When the reaction F* + MoCl5 → Cl* + MoFCl4 on amorphous Al$_2$O$_3$ bearing 7.2 fluorine atoms per square nanometer (1.11 nm² surface unit cell) is calculated with rev-vdW-DF2//r2SCAN+rVV10 (remark: r2SCAN+rVV10 missed its lab check on barriers; one patch of a glass that a learned potential made; other bonds change too; the slab has a lower form), the E$_{TS}$ relative to the separated reactants is -1.04 eV.